Calculated properties

[PBEsol+D3(BJ)] CsNaMg2SbAs in Imm2: electron band mass = 0.13 m0
[r2SCAN] LiRhS2 in P-3m1: electron band mass = 0.60 m0
[PBEsol] monoclinic H4 K4 S1 Se2 Te1 in Cm: electron band mass = 0.36 m0
[MS0] rhombohedral Li1 O6 Pb2 Sc1 in R3: electron band mass = 0.42 m0
[r2SCAN] Pb5S4Se in I4/mmm: electron band mass = 0.17 m0
[TASK] rhombohedral Bi1 K1 Se2 in R3m: electron band mass = 0.26 m0
[SCAN+rVV10] AuBiS2 in R-3m: electron band mass = 0.23 m0
[PBEsol] HfV2O4 in Imma: electron band mass = 0.53 m0
[HSE06] orthorhombic Br2 Cl1 F4 I1 Rb4 in Amm2: electron band mass = 1.16 m0
[LDA] rhombohedral Ag1 Ca1 I1 S1 in R-3m: electron band mass = 0.31 m0
[LDA] KSeO2Br in P21/m (remark: doubtful): electron band mass = 0.50 m0
[r2SCAN+D3(BJ)-ATM] tetragonal I1 In2 La1 O4 in P4/mmm (remark: doubtful): electron band mass = 0.15 m0
[LDA (VWN)] monoclinic Cs1 In1 O4 Rb1 Y1 in P2/m: electron band mass = 0.30 m0
[HSE06] cubic Ba2 O6 S1 Sr1 in Fm-3m: electron band mass = 0.46 m0
[r2SCAN] monoclinic Ge1 In2 O7 Si1 in P2_1: electron band mass = 0.32 m0
[r2SCAN] InGa2P2As in Cm: electron band mass = 0.08 m0
[TM] tetragonal Cd1 Cs1 Li1 Te2 in I-4m2: electron band mass = 0.19 m0
[r2SCAN] cubic Al1 Ba2 Bi1 O6 in Fm-3m (remark: doubtful: the gap is so narrow that the bands may be inverted): electron band mass = 0.13 m0
[HSEsol] monoclinic Ag1 Cu1 Fr1 Rb1 Te2 in C2/m: electron band mass = 0.14 m0
[HSE06] rhombohedral Ag1 Cl5 Li4 in R-3m: electron band mass = 0.71 m0
[r2SCAN] tetragonal Ag1 Al1 Ga4 Se8 in P-42m: electron band mass = 0.18 m0
[r2SCAN] cubic Al1 Ir1 Mn1 Ta1 in F-43m (remark: doubtful: the gap is so narrow that the bands may be inverted): electron band mass = 0.26 m0
[MS0] tetragonal B1 In3 P4 in P-4m2 (remark: doubtful): electron band mass = 0.18 m0
[r2SCAN] trigonal Al3 Ga1 In2 P6 in P31m: electron band mass = 0.33 m0